compound & space group & theory & largest atomic moment [μB] & magnetisation [T] & size of the spin polarisation at Fermi level [%] & lead of parallel spins over the best other order [meV per magnetic atom] \\
\hline
Sr3Co2Rh2 & Immm, #71 & r2SCAN & 1.88 & 0.00 & 0.00 & -24.1 \\